Calculated properties

Within DFT-PBEsol, Al₇P₂As₂Sb₃ (No. 119) (remark: doubtful) is found to have a mean electronic dielectric constant ε∞ of 10.49, an average κL at 300 K of 22.12 W/mK, a lattice thermal conductivity perpendicular to the c axis at 300 K of 27.19 W/mK, an isotropic average of the lattice thermal conductivity tensor at 300 K in the absence of isotopic disorder of 22.36 W/mK and an isotropically averaged refractive index n(λ → ∞) of 3.240.
Fr₂NaGaCl₆ (No. 225) was studied in DFT-r2SCAN, where its mean electronic dielectric constant ε∞ equals 2.906, its isotropically averaged refractive index n(λ → ∞) equals 1.705 and its birefringence (ne − no) equals 0.000.